crystal  case  functional  remark  NQCC C_Q for ¹⁷O [MHz]  electric-field-gradient (EFG) asymmetry η
amorphous InGaZnO4 of low density (5.53 g/cm³)  O atom (bonded to 3 Ga; 3.31 Å from the defect) at an O vacancy holding two H (charge 0; as two H on metals; the missing O was bonded to 1 Ga and 2 Zn; nearest metals Zn at 1.7 Å, Ga at 2.2 Å, Zn at 2.6 Å, Zn at 3.3 Å and Ga at 3.7 Å)  r2SCAN meta-GGA  such values missed their lab check; a learned potential made the glass; includes a lasting rearrangement of the glass  4.80  0.68